{"compound": "t-ZrO₂ (101) slab in vacuum (P42/nmc, 6 cation layers)", "system": "1 Ta on Zr sites and 1 N on O sites per 45 Å² cell, second cation layer from the surface, unterminated, Miller indices referred to a 3.6 × 3.6 × 5.2 Å cell", "method": "r2SCAN+rVV10", "remark": "this method missed its lab check", "energy of segregation from the centre of the film (negative if favourable) [eV per Ta]": -0.149}
{"compound": "isolated slab with 6 metal-atom layers built from bulk P21/c Hf₀.₅Zr₀.₅O₂ in the (001) orientation", "system": "Hf and Zr in alternate planes, 2×1 cell, bare, doped with 1 Ta for Hf and 1 N for O per 53 Å² cell, dopants in the second cation layer at the face with the lower vacuum level before doping", "method": "LDA on r2SCAN+rVV10 geometries", "remark": "the same calculation in r2SCAN+rVV10 missed its lab check", "energy of segregation from the centre of the film (negative if favourable) [eV per Ta]": -0.068}